Calculated properties

When Fe2CuGa (No. 123) is calculated with r2SCAN, the volume is 12 Å³/atom.
We ran r2SCAN on Hf4SiC2P (No. 187) and found that its Hf 5d partial density of states at the Fermi level per eV per Hf atom is 0.53, its Si 3p partial density of states at the Fermi level per eV per Si atom is 0.097, its C 2p partial density of states at the Fermi level per eV per C atom is 0.039 and its P 3p partial density of states at the Fermi level per eV per P atom is 0.069.
When K6CdF12 (No. 148) is calculated with r2SCAN, the first-neighbor distance r(F–F) is 1.98 angstrom, the shortest Cd–F bond length is 2.15 angstrom and the shortest K–F bond length is 2.60 angstrom.
We ran r2SCAN+U on AmTiSiO5 (No. 9) and found that its occupation n_3p per Si atom is 0.9, its VBM-referenced center of mass of the occupied Si 3p partial DOS is -6.94 eV, its occupation n_2p per O atom is 5.0 and its VBM-referenced center of mass of the occupied O 2p partial DOS is -5.17 eV.
When Sb8S3 (R-3m) is calculated with HSE06, the calculated E_gap with SO coupling is 0.00 eV.
We ran r2SCAN on Hf4NiIr3 (No. 139) and found that its reflectance at a wavelength of 450 nm is 36 %, its reflectance at a wavelength of 550 nm is 43 %, its reflectance at a wavelength of 633 nm is 51 % and its reflectance at a wavelength of 650 nm is 53 %.
When AgMn5Br12 (No. 12) is calculated with r2SCAN+U+rVV10 shifted to the HSE06 gap, the calculated energy difference ΔE (absorption onset minus band gap) is 0.06 eV, the direct-transition absorption onset at α = 10 × 10⁴ cm⁻¹ is 0.92 eV, the direct-transition absorption coefficient α(589 nm) is 4.4 per μm and the theoretical maximum power conversion efficiency of a 0.5 μm thick solar cell from direct absorption is 22.7 %.
We ran r2SCAN on Mg3Au8 (No. 12) and found that its density of states at the Fermi level is 0.26 per eV per atom.
We ran r2SCAN on La2Ir4AuGe3 (No. 115) and found that its electric field gradient Vzz at La is 4.77 ×10²¹ V/m², its EFG asymmetry parameter η at the La site is 0.27, its magnitude of the La quadrupole coupling constant is 23.8 MHz and its highest ν_NQR(La) is 5.06 MHz.
When CsSeS (No. 2) is calculated with r2SCAN+rVV10, the energy above the convex hull is 49 meV/atom, the E_coh is 3.01 eV per atom and the mass density is 3.84 g/cc.
We ran r2SCAN+rVV10 on C4H10I3NZr (No. 2) and found that its average electron effective mass is 7.00 m_e.
When Dy5Ni2In4 (Pbam) is calculated with r2SCAN, the Dy 5d partial density of states at the Fermi level per eV per Dy atom is 0.80, the Ni 3d partial density of states at the Fermi level per eV per Ni atom is 0.29, the In 5s partial density of states at the Fermi level per eV per In atom is 0.030 and the In 5p partial density of states at the Fermi level per eV per In atom is 0.38.